HfTa4Ge3B (P-31m, #162), spin polarization neglected by PBE -> density 13.25 g/cm³, cohesive energy per atom 6.77 eV per atom, N(EF) 0.34 per eV per atom